PON in P41 (temperature: 300) was studied in Boltzmann equation in PET-MAD, on a structure that the potential relaxed and DFT didn't, where its average κL at room temperature (MLIP, BTE) equals 13.92 W/(m·K), its largest principal value of the lattice thermal conductivity tensor at room temperature (machine learning interatomic potential, phonon BTE) equals 15.23 W/(m·K), its Boltzmann-transport lattice thermal conductivity κl along the poorest-conducting direction at room temperature from a machine-learned force field equals 13.26 W/(m·K), its ratio of κL along the most conductive direction to that along the least conductive at room temperature (Boltzmann transport, ML interatomic potential) equals 1.15, its average isotopically pure lattice thermal conductivity at room temperature (BTE, machine-learning potential) equals 13.93 W/(m·K) and its MLIP-predicted mean relative line width of the phonon modes at room temperature from the Peierls-Boltzmann equation equals 1.5 %.
CsSrBiO3 in P3 (temperature: 300) was studied in Boltzmann equation in PET-MAD, on a structure that the potential relaxed and DFT didn't, where its average κL at room temperature (MLIP, BTE) equals 1.22 W/(m·K), its largest principal value of the lattice thermal conductivity tensor at room temperature (machine learning interatomic potential, phonon BTE) equals 1.55 W/(m·K), its Boltzmann-transport lattice thermal conductivity κl along the poorest-conducting direction at room temperature from a machine-learned force field equals 0.54 W/(m·K), its ratio of κL along the most conductive direction to that along the least conductive at room temperature (Boltzmann transport, ML interatomic potential) equals 2.86, its average isotopically pure lattice thermal conductivity at room temperature (BTE, machine-learning potential) equals 1.22 W/(m·K) and its MLIP-predicted mean relative line width of the phonon modes at room temperature from the Peierls-Boltzmann equation equals 5.2 %.
CuZn3RhO5 in R3m (temperature: 300) was studied in Boltzmann equation in PET-MAD, on a structure that the potential relaxed and DFT didn't, where its average κL at room temperature (MLIP, BTE) equals 22.88 W/(m·K), its largest principal value of the lattice thermal conductivity tensor at room temperature (machine learning interatomic potential, phonon BTE) equals 27.25 W/(m·K), its Boltzmann-transport lattice thermal conductivity κl along the poorest-conducting direction at room temperature from a machine-learned force field equals 14.14 W/(m·K), its ratio of κL along the most conductive direction to that along the least conductive at room temperature (Boltzmann transport, ML interatomic potential) equals 1.93, its average isotopically pure lattice thermal conductivity at room temperature (BTE, machine-learning potential) equals 24.72 W/(m·K) and its phonon mean free path at 50% cumulative lattice thermal conductivity at room temperature (BTE, machine-learning potential) equals 61.4 nm.
Within Boltzmann equation in PET-MAD, on a structure that the potential relaxed and DFT didn't, ordered Rb0.5Na0.5NbS2 in P-3m1 (temperature: 300) is found to have an average κL at room temperature (MLIP, BTE) of 9.38 W/(m·K), a largest principal value of the lattice thermal conductivity tensor at room temperature (machine learning interatomic potential, phonon BTE) of 12.77 W/(m·K), a Boltzmann-transport lattice thermal conductivity κl along the poorest-conducting direction at room temperature from a machine-learned force field of 2.60 W/(m·K), a ratio of κL along the most conductive direction to that along the least conductive at room temperature (Boltzmann transport, ML interatomic potential) of 4.90, an average isotopically pure lattice thermal conductivity at room temperature (BTE, machine-learning potential) of 9.49 W/(m·K) and a MLIP-predicted mean relative line width of the phonon modes at room temperature from the Peierls-Boltzmann equation of 0.9 %.
Within Boltzmann equation in PET-MAD, on a structure that the potential relaxed and DFT didn't, Na3AlP2 in Ibam (temperature: 300) is found to have an average κL at room temperature (MLIP, BTE) of 1.50 W/(m·K), a largest principal value of the lattice thermal conductivity tensor at room temperature (machine learning interatomic potential, phonon BTE) of 1.93 W/(m·K), a Boltzmann-transport lattice thermal conductivity κl along the poorest-conducting direction at room temperature from a machine-learned force field of 1.27 W/(m·K), a ratio of κL along the most conductive direction to that along the least conductive at room temperature (Boltzmann transport, ML interatomic potential) of 1.52, an average isotopically pure lattice thermal conductivity at room temperature (BTE, machine-learning potential) of 1.50 W/(m·K) and a MLIP-predicted mean relative line width of the phonon modes at room temperature from the Peierls-Boltzmann equation of 5.1 %.
Within Boltzmann equation in PET-MAD (on a structure that the potential relaxed and DFT didn't), SrRh2O4 in P2/m (temperature: 300) is found to have an average κL at room temperature (MLIP, BTE) of 16.50 W/(m·K), a largest principal value of the lattice thermal conductivity tensor at room temperature (machine learning interatomic potential, phonon BTE) of 25.30 W/(m·K), a Boltzmann-transport lattice thermal conductivity κl along the poorest-conducting direction at room temperature from a machine-learned force field of 6.50 W/(m·K), a ratio of κL along the most conductive direction to that along the least conductive at room temperature (Boltzmann transport, ML interatomic potential) of 3.92, an average isotopically pure lattice thermal conductivity at room temperature (BTE, machine-learning potential) of 16.60 W/(m·K) and a MLIP-predicted mean relative line width of the phonon modes at room temperature from the Peierls-Boltzmann equation of 1.0 %.
Within Boltzmann equation in PET-MAD, on a structure that the potential relaxed and DFT didn't, ZnGa2TiN4 in I-42m (temperature: 300) is found to have an average κL at room temperature (MLIP, BTE) of 67.69 W/(m·K), a largest principal value of the lattice thermal conductivity tensor at room temperature (machine learning interatomic potential, phonon BTE) of 68.30 W/(m·K), a Boltzmann-transport lattice thermal conductivity κl along the poorest-conducting direction at room temperature from a machine-learned force field of 66.48 W/(m·K), a ratio of κL along the most conductive direction to that along the least conductive at room temperature (Boltzmann transport, ML interatomic potential) of 1.03, an average isotopically pure lattice thermal conductivity at room temperature (BTE, machine-learning potential) of 72.99 W/(m·K) and a MLIP-predicted mean relative line width of the phonon modes at room temperature from the Peierls-Boltzmann equation of 0.5 %.
RaZrO3 in Pm-3m (temperature: 300) was studied in Boltzmann equation in PET-MAD (on a structure that the potential relaxed and DFT didn't), where its average κL at room temperature (MLIP, BTE) equals 5.80 W/(m·K), its largest principal value of the lattice thermal conductivity tensor at room temperature (machine learning interatomic potential, phonon BTE) equals 5.80 W/(m·K), its Boltzmann-transport lattice thermal conductivity κl along the poorest-conducting direction at room temperature from a machine-learned force field equals 5.80 W/(m·K), its ratio of κL along the most conductive direction to that along the least conductive at room temperature (Boltzmann transport, ML interatomic potential) equals 1.00, its average isotopically pure lattice thermal conductivity at room temperature (BTE, machine-learning potential) equals 5.80 W/(m·K) and its MLIP-predicted mean relative line width of the phonon modes at room temperature from the Peierls-Boltzmann equation equals 2.9 %.